Simulation summary

1. iridium (Ir) (Fm-3m), unsupported Ø 0.97 nm nanowire with [110] axial orientation, made, 14 atoms per repeat: PBEsol on rescaled r2SCAN geometries (remark: not checked against measurements) energy ΔE above the bulk crystalline phase (T = 0 K) 1.182 eV per atom, excess energy normalized by the nominal surface area at 0 K 3.23 J m⁻²
2. Ge–Si bond oxidation by peracetic acid in water (GeHF2–SiH3 cluster model of SiGe), 3 further explicit waters, etchant at 1 mol/L, multistep oxidation: PBE0-D3(BJ)/SMD//B3LYP-D4 (remark: this method missed its lab check; the change with temperature is unreliable; ωB97M-V's barriers for Ge and SiGe are far above those from measured etch rates) log10 of the reaction rate per bond in 1/s from the Eyring equation at 80 °C with 1 M etchant 0.0